Calculated properties

crystal	space group	functional	remark	result
In4GaSb2As3	Cm	PET-OMAD-S (machine-learned potential)	without LO-TO splitting	top optical phonon 235 cm-1
LiBrF6	R-3m	rSCAN	-	hole mass (harmonic mean over directions) 4.166 m_e